Task: estimate the PBEsol result for Mg<sub>3</sub>GeSe<sub>4</sub> (#121).
Answer: cell volume per atom 27.3 Å³/atom

Task: estimate the PBEsol result for MgScPtAu (#216) (remark: doubtful: two programs disagree under PBEsol).
Answer: room-temperature resistivity 12.2 μΩ cm

Q: What does PBEsol give for Rh<sub>2</sub>CoNi (#12)?
A: The electronic density of states near the Fermi level (within about 0.2 eV) is 1.424 states/eV per atom, the mean magnitude of the group velocity on the Fermi surface is 3.279 10⁵ m/s, the spin polarization near the Fermi level is -13.83 %, the polycrystalline shear modulus in the Voigt-Reuss-Hill approximation is 132.2 GPa, the Young's modulus (Voigt–Reuss–Hill average) is 336.3 GPa and the maximum local spin moment is 1.825 μ_B.

Q: What does PBEsol give for W2IrNi (Pmm2) (-1.5% uniaxial strain along [100])?
A: The lowest optical phonon frequency at Γ (imaginary shown as negative) is 94.11 1/cm.

Q: What does LDA give for K3ScCl6 (R-3)?
A: The c<sub>13</sub> is 14.82 GPa, the c<sub>33</sub> is 23.00 GPa, the c<sub>44</sub> is 5.70 GPa, the Voigt-Reuss-Hill Poisson ratio ν<sub>VRH</sub> is 0.380, the polycrystalline longitudinal sound velocity is 3.604 km s⁻¹ and the v<sub>t</sub> (polycrystal) is 1.587 km s⁻¹.

Q: What does optB88-vdW give for Ti<sub>3</sub>Rh<sub>2</sub>CoAl<sub>3</sub> (#189)?
A: The cell volume per atom is 14.7 Å³/atom.

Task: estimate the PET-OMat-S (machine-learned potential) result for Sc<sub>3</sub>In<sub>3</sub>Al<sub>2</sub>N<sub>8</sub> (#10).
Answer: bulk modulus B 187 GPa

Q: What does MACE-MPA-0 (machine-learned potential) give for CaCu4Bi2 (R-3m) (remark: doubtful: the cell is unstable against strain in DFT)?
A: The c<sub>11</sub> is 96.55 GPa, the c<sub>12</sub> is 39.67 GPa, the c<sub>13</sub> is 42.60 GPa, the c<sub>33</sub> is 48.66 GPa and the c<sub>44</sub> is 4.54 GPa.

Task: estimate the HSE03+SOC result for BaPtIrGe<sub>2</sub> (#119).
Answer: cell volume per atom 21.8 Å³/atom

Q: What does rVV10 give for ScGeSbSe<sub>4</sub> (#160)?
A: The cell volume per atom is 25.9 Å³/atom.

Q: What does GFN1-xTB (tight binding) give for Ga<sub>4</sub>CO<sub>4</sub> (#82) (uniaxially strained by +1% along [110])?
A: The cell volume per atom is 14.2 Å³/atom.

Q: What does PET-OMAD-S (machine-learned potential) give for TaVCu<sub>6</sub>Zn<sub>4</sub> (#139) ([110]–[001] shear strain: +2.4%)?
A: The lowest optical phonon frequency at Γ (imaginary shown as negative) is 85.30 1/cm.

Q: What does PBEsol give for RbVTe3 (C2221) (on the lattice of CsVTe3)?
A: The average nearest-neighbour interatomic distance is 2.783 Å and the mean Rb-site bond distance (CN = 12) is 3.903 Å.

Task: estimate the r²SCAN result for magnesium orthosilicate (#164) ((0001) in-plane biaxial strain of +3%, no out-of-plane cell relaxation).
Answer: static dielectric constant ε<sub>0</sub> 10.5
As measured, unstrained Mg2SiO4 (forsterite, Pnma) has a static permittivity of 6.22 (298 K, at 1 MHz).

Q: What does r²SCAN give for Ni<sub>10</sub>SiGe (#2) (remark: doubtful)?
A: The cell volume per atom is 10.7 Å³/atom.

Q: What does r2SCAN+SOC give for PtPd<sub>2</sub> (#63)?
A: The cell volume per atom is 15.0 Å³/atom.